Calculated properties

Within r2SCAN ΔSCF, a Zn atom (neighbours O at 1.93, 1.98, 2.06 and 2.13 Å; nearest metal Zn at 2.80 Å; 3.3 Å from the defect) at interstitial H (charge +1; as a hydroxyl; nearest metals In at 2.5 Å, Zn at 2.6 Å, Zn at 2.8 Å, Ga at 2.9 Å and Zn at 3.2 Å) in InGaZnO4 (amorphous, low density, 5.53 g/cm³) (remark: not checked against measurements; a learned potential made the glass; without the cell's charged background, about 0.2 eV higher per unit of positive charge) is found to have a core-electron binding energy shift ΔCEBE of Zn 2p from the Zn mean in the defect-free film of 0.64 eV. Within r2SCAN + T-matrix and Boltzmann transport, a phosphorus-on-silicon substitution in 4H-SiC (4H, Si(k) site, q = +1, defect concentration 1×10²⁰ cm⁻³, free-carrier scattering neglected) (remark: this method missed its lab check on dopants that give free carriers; the defect's scattering is probably a little low) is found to have an average inverse phonon lifetime due to defects at 2 THz of 0.0038 ns⁻¹, an average inverse phonon lifetime due to defects at 3 THz of 0.020 ns⁻¹, an average inverse phonon lifetime due to defects at 4 THz of 0.066 ns⁻¹, an average inverse phonon lifetime due to defects at 6 THz of 0.45 ns⁻¹, an average inverse phonon lifetime due to defects at 8 THz of 2.5 ns⁻¹ and an average inverse phonon lifetime due to defects at 12 THz of 5.4 ns⁻¹. Within r2SCAN + a Boltzmann size-effect model, filled Re3B-type V3PN (monocrystalline with (111) top facet, current flow in the plane of that facet and normal to [1-10], zero surface specularity) (remark: not checked against measurements; its bulk resistivity comes from a calculation that missed its lab check; the mean free path is too short for Boltzmann transport to be reliable) is found to have an electrical resistivity at T = 295 K for a square cross-section interconnect line with 5 nm width of 69.5 μΩ-cm, an electrical resistivity at T = 295 K for a square cross-section interconnect line with 10 nm width of 60.9 μΩ-cm and an electrical resistivity at T = 295 K for a square cross-section interconnect line with 20 nm width of 56.8 μΩ-cm. the gas-phase dissociation MoCl4(NCMe)⁻ → MoCl3(NCMe) + Cl⁻ (NCMe: acetonitrile) was studied in ωB97M-V//ωB97X-D3(BJ) (remark: not checked against measurements), where its 0 K dissociation energy equals 2.34 eV. Cl(ads) on Rh(211) predosed with Cl to 3.7 atoms per nm² (1.07 nm² surface supercell) was studied in r2SCAN+rVV10//rev-vdW-DF2 (remark: the same calculation in rev-vdW-DF2 missed its lab check on clean surfaces; the slab's lower magnetic state isn't used), where its chemisorption or physisorption energy (negative if bound) equals -3.51 eV and its adsorption energy penalty vs. the clean surface (positive = weaker binding) equals 0.53 eV. A freestanding [100]-oriented nanowire, 0.57 nm in diameter, of Ru1 Si1 (Pm-3m) (wire stoichiometry Ru3Si3, 6 atoms in the 1D unit cell, temperature 300 K, axial current flow) was studied in PBEsol on rescaled r2SCAN geometries (remark: not checked against measurements), where its ballistic conductance equals 2.45 G₀, its ballistic conductance per unit area equals 0.746 ×10¹⁵ S/m², its conductance per unit cross section relative to bulk in the ballistic limit equals 1.64 and its relative conductivity σ/σ_bulk (constant-τ approximation, same τ for both) equals 0.683. the second transition state in the aqueous cleavage of the Si-O bond of Si(OSiH3)F2-OSiH3 (a cluster model of SiO2) by F⁻ with NH4⁺ (3 further explicit waters, etchant at 1 mol/L, its parts already together, associative path; at this point: Si-O forms) was studied in ωB97M-V/SMD//B3LYP-D4, where its Wiberg bond index (WBI) for the Si-O bond to the departing group equals 0.62, its IAO charge on the central Si atom equals 1.96 e, its IAO charge on the leaving O equals -1.00 e and its Wiberg index of the developing Si···O bond equals 0.10. the gas-phase reaction ZnH2 → Zn + H2 was studied in PBE0-D3(BJ), where its size of the imaginary frequency along the reaction coordinate at the transition state equals 899 cm-1, its shortest Zn-H distance in the transition state (breaking bond) equals 1.614 Å, its longest Zn-H distance in the transition state (breaking bond) equals 1.804 Å and its R(H-H) at the transition state, bond formation equals 1.639 Å. The reaction AlMe3 → AlMe2* + Me* (dissociative adsorption) on Mo(110)-(2×1)-O surface (0.5 ML, threefold hollow sites) (surface cell area 1.12 nm²) was studied in RPBE//r2SCAN+rVV10 (remark: not checked against measurements), where its E_ads before reaction (negative = bound) equals 0.02 eV and its reaction energy relative to the separated reactants equals -0.94 eV. Within HSE06 ΔSCF on r2SCAN+rVV10 geometries, a C atom (in C9H24N3Zr; bonded to 3 H and N; 3.9 Å above the adsorbate-free surface's top heavy atom; one of 2 alike) of the adsorbed product of the step O-H* + Zr(NEtMe)4 → O-Zr(NEtMe)3* + HNEtMe on α-cristobalite SiO2(101) surface with 4.9 single silanol groups per nm² (surface coverage 0.61 nm⁻²) (remark: not checked against measurements; the product may have lower forms) is found to have a C 1s CLS vs. C bonded to 3 H and N in gaseous tetrakis(ethylmethylamido)zirconium(IV) of -0.07 eV. Within HSE06 on r2SCAN geometries, an O atom (bonded to 1 In, 1 Ga and 1 Zn; 3.51 Å from the defect) at interstitial H (charge +1; as a hydroxyl; nearest metals Ga at 2.4 Å, Ga at 2.6 Å, In at 2.8 Å, Zn at 3.1 Å and In at 3.3 Å) in a-InGaZnO (In:Ga:Zn = 1:1:2) (remark: such values missed their lab check; a learned potential made the glass) is found to have an oxygen-17 quadrupolar coupling C_Q of 5.91 MHz. A defect pair of the vacancy and hydrogen at an interstitial site in diamond (C) (-2 charge state, S = 1/2, symmetry close to Cs) was studied in DD-PBE0 on HSE06 geometries, where its spin population summed over all C atoms equals 0.95 electrons and its spin population summed over all H atoms equals 0.04 electrons. Within LAK with a full core hole on r2SCAN geometries, an O atom (neighbours Ga at 1.81 Å (which has 5 O), Ga at 1.84 Å (4 O), Ga at 1.88 Å (5 O)) in amorphous Ga2O3 (defect-free, quenched sample 1, 1 eV broadening, energy scale calibrated to ZnO's measured peak) (remark: such values missed their lab check; a learned potential made the glass) is found to have an O K-edge absorption onset at a cross section of 0.25 Mb of 533.44 eV, an O K-edge absorption centroid position in the 528–548 eV window of 538.91 eV, an energy of the 1st of 2 peaks in the oxygen K-edge X-ray absorption spectrum of 535.2 eV and an O K-edge NEXAFS peak energy (2nd peak out of 2) of 537.6 eV. Within GGA-PBEsol, a 6-atom Ti cluster on bare tetragonal W2N(001), of the β-Mo2N type (lowest heaped or upright form) (remark: the surface is metastable, as it has a lower form) is found to have a closest Ti···Ti contact within the cluster of 2.37 Å, a shortest interatomic distance to N in the surface of 1.92 Å, a net Bader charge of the cluster of 3.64 e, a m_s of the cluster (Hirshfeld, net) of 0.0 μB and an adhesion energy of the cluster to the support, without cluster relaxation energy (positive = attractive) of 20.74 eV. Within RPA@PBEsol//r2SCAN+rVV10, atomic N adsorbed on Ru(0001), with a full layer of H in fcc hollows (coverage 0.99 per nm²) (remark: not checked against measurements; at best metastable, as a reacted form is lower in r2SCAN+rVV10; a bond of the surface opens) is found to have an E_slab+ads − E_slab − E_ads,free of -3.73 eV. A top Hf atom (originally bonded to 6 O) carrying 2 Me2amd (the surface has 2 H on its O atoms; Me2amd = N,N'-dimethylacetamidinate) on bare m-HfO2(-111) surface (surface unit cell of 1.31 nm²) was studied in r2SCAN+rVV10 (remark: a state may be metastable), where its Hf Bader charge equals 2.64 e, its Σq_Bader over the ligands equals -1.26 e, its displacement of the Hf atom away from the surface equals 1.44 Å, its shortest bond distance from the Hf atom to the surface equals 1.97 Å and its CN of Hf to the surface (remaining bonds, excluding ligands) equals 3. Within scalar-relativistic r2SCAN, an isolated pair of neutral Cl and Se atoms (lowest electronic state found) is found to have an energy gap between the two lowest electronic configurations found at 0.7 Å of 0.59 eV and an energy gap between the two lowest electronic configurations found at 0.8 Å of 0.04 eV. Within GGA-PBEsol, W65C35 (amorphous) (prepared by the melt-quenching technique) (remark: some light atoms bonded to each other; a learned potential made the glass) is found to have a typical d_NN(C–C) of 2.79 Å, a typical d(C–nearest W) of 2.08 Å and a typical d_NN(W–W) of 2.70 Å. Within r2SCAN+rVV10, a polar o-phase (Pca21) ZrO2 (110) film with 16 layers of metal ions and vacuum on both sides (bulk P ∥ c, clean slab) (remark: not checked against measurements) is found to have a surface stress f along the 5.08 Å cell axis (f > 0 for tension) of -2.33 N/m, a tension-positive surface stress at right angles to the cell's 5.08 Å side of 0.76 N/m and an absolute off-diagonal component of the surface stress tensor, with one axis along the 5.08 Å cell edge of 0.02 N/m. Within transition-state theory on RPBE//r2SCAN+rVV10, the reaction Ga(CH3)3(g) + H* → Ga(CH3)2* + CH4(g) (exchange with a surface group; the two bonds swap partners) at a surface Si atom on H/Si(110) (1.25 nm² surface cell) (remark: not checked against measurements) is found to have a lg(r/s⁻¹) per vacant site for reaction from the gas phase at 400 °C and 1 Torr of -12.9, a lg(r/s⁻¹) per vacant site for reaction from the gas phase at 600 °C and 1 Torr of -9.8, a lg(r/s⁻¹) per vacant site for reaction from the gas phase at 800 °C and 1 Torr of -7.8 and a lg(r/s⁻¹) per vacant site for reaction from the gas phase at 1000 °C and 1 Torr of -6.5. the aqueous cleavage of the Si-N bond of SiF2-NH in the ring SiF2NH(SiH2NH)2 (a cluster model of silicon nitride) by acid hydrolysis with H3O⁺ (3 further explicit waters, etchant at 1 mol/L, associative path) was studied in LC-ωPBE-D3(BJ)/SMD//B3LYP-D4 (remark: this method missed its lab check; ωB97M-V's Si-N barriers are far below those from measured etch rates), where its activation free energy at 25 °C (largest rise from the reactants or any earlier minimum) equals 60.3 kJ/mol and its log10 of the per-bond transition state theory rate in s⁻¹ at 25 °C in 1 M etchant equals 2.2. Within rev-vdW-DF2, the conversion of adsorbed Al(CH3)2 and adsorbed TaCl5 into adsorbed Al(CH3)2Cl and adsorbed TaCl4 on Al-terminated Al3Ta(110) (remark: this method missed its lab check) is found to have an E_TS − E_IS, with the reactants adsorbed separately as the initial state of 0.02 eV. Al9 Co2 (P21/c) was studied in optB88-vdW//rev-vdW-DF2, where its formation enthalpy at 298 K including harmonic vibrational contributions equals -0.349 eV per atom. An O atom (bonded to 4 Zn; 2.59 Å from the defect) at interstitial H (charge -1; as a hydroxyl; nearest metals Zn at 2.4 Å, Zn at 2.4 Å, Zn at 2.6 Å, Zn at 2.8 Å and Zn at 2.9 Å) in amorphous indium zinc oxide with an atomic In:Zn ratio of 1:5 was studied in HSE06 on r2SCAN geometries (remark: such values missed their lab check; a learned potential made the glass; it may ionize in a larger cell; metals trap two of the electrons, and in HSE06 such forms are almost never as stable as charge +1; includes a lasting rearrangement of the glass), where its oxygen-17 quadrupolar coupling C_Q equals 2.86 MHz. Within ωB97M-V/C-PCM//B3LYP-D4, the reaction [BF3–F]⁻(aq) + H2O (B–F bond scission) (model with 3 extra explicit waters, reacting directly in pure water without forming an adduct) (remark: this method missed its lab check) is found to have an activation free energy at 25 °C (largest rise from the reactants or any earlier minimum) of 145.9 kJ/mol and a log10 of the Eyring rate constant per bond (s⁻¹) in pure water at 25 °C of -12.8. The reaction Si-F + HCl → Si-Cl + HF of one molecule with one Si-F bond in FSG (SiOF) with 7 at.% F (modeled as Si36F8O68) (attack at a single representative 1.58 Å bond, on a four-coordinate Si with F at 1.58 Å and O at 1.60, 1.60 and 1.62 Å, departing F bound to 1 Si) was studied in PBE0-D3(BJ) on r2SCAN+rVV10 geometries (remark: not checked against measurements; the glass is a bond-switching model), where its energy of the pre-reaction complex relative to the gas-phase molecule and the bare glass equals -0.43 eV. a free-standing (101) film of 2 cation layers cut from tetragonal (P42/nmc) HfO2 (indexed on a 3.6 × 3.6 × 5.2 Å cell, with 4 × (O replaced by 2 F) on each face per 45 Å² cell) was studied in HSE06 on r2SCAN+rVV10 geometries (remark: not checked against measurements; the film left that phase as it relaxed, and what it became depends on the search; the phase may yet survive in DFT), where its excess energy normalised to surface area, averaged over both sides, taking the crystal and free HF and H2O at 0 K as zero equals -1.165 J/m^2, its energy with respect to the bulk monoclinic (P21/c) phase and isolated HF and H2O molecules at 0 K equals -658.1 meV per cation, its substitution energy per O replaced with 2 F, relative to the clean slab, with HF as reactant and H2O as by-product (negative if exothermic) equals -1.606 eV and its abs(E_vac(top face) − E_vac(bottom face)) equals 0.00 eV. Vacancy-mediated nitrogen diffusion on the oxygen sublattice in rutile GeO2 (path: the lowest for long-range travel, charge +1) was studied in r²SCAN (remark: not checked against measurements), where its diffusion barrier equals 2.58 eV. cyclo[CCHCHCHCH]* → CHCHCHCCH* on Cu(111) was studied in optB88-vdW//rev-vdW-DF2 (remark: the same calculation in rev-vdW-DF2 missed its lab check), where its transition-state energy relative to the adsorbed reactant equals 1.83 eV. a bilayer of α-In2Se3-type In2S3 (fourfold side down) sliding from AbBcA BcCaB to AbBcA CaAbC stacking (sites labeled bottom to top, uppercase for anions and lowercase for cations) was studied in r2SCAN+rVV10 (remark: not checked against measurements), where its magnitude of the electrostatic potential step across a lone α-In2Se3-type In2S3 layer on this lattice equals 1.64 V. The reaction N-H* + Ru(EtCp)2 → N-Ru(EtCp)* + EtCpH (Ru(EtCp)2 = bis(ethylcyclopentadienyl)ruthenium) on TiN(111), with a full layer of NH in the places of the next N (0.93 nm² cell) was studied in optB88-vdW//r2SCAN+rVV10 (remark: r2SCAN+rVV10 missed its lab check on barriers; a structure isn't fully relaxed; crowded by its periodic images; the path was followed in a higher electronic state), where its activation energy E_a referenced to the adsorbed state equals 3.06 eV and its TS energy relative to separated reactants equals 1.87 eV. dissociation of adsorbed cyclo[C(CH3)CH2CH2CH2CH2] into cyclo[C(CH3)CH2CH2CH2CH]* and H* on Al/Sc-terminated Al3Sc(111) was studied in rev-vdW-DF2 (remark: not checked against measurements), where its ΔE_r (each adsorbed species calculated separately) equals -0.12 eV.